Task: estimate the HSE06 on r2SCAN geometries result for an O atom (bonded to 1 In, 2 Ga and 1 Zn; to 1 In and 2 Ga without the defect; 3.12 Å from the defect) at interstitial H (charge +1; as a hydroxyl; nearest metals Zn at 2.6 Å, In at 2.7 Å, In at 2.8 Å, Ga at 3.2 Å and Ga at 3.2 Å) in amorphous InGaZnO4 of low density (5.53 g/cm³) (remark: such values missed their lab check; a learned potential made the glass; includes a lasting rearrangement of the glass).
Answer: ¹⁷O quadrupolar coupling constant C_Q 4.71 MHz